formula & symmetry & theory & remark & ΔH_mix relative to HfPtSe₂Te₂ (P-3m1) and ZrPtSe₂Te₂ (P-3m1) [meV/atom] \\
\hline
HfZrPt₂Se₄Te₄ & C2/m, no. 12 & optB88-vdW & doubtful: it includes the strain energy of another functional's geometry & 0.185 \\